Simulation summary

Sc at the Σ13 (510)[001] symmetric tilt grain boundary in bcc Mo, 1.32 solute atoms per nm² by DFT-r2SCAN (remark: this method missed its lab check) → ΔE$_{seg}$ of the lowest-energy segregation site vs. the most stable bulk Mo site (negative = favourable) -1.06 eV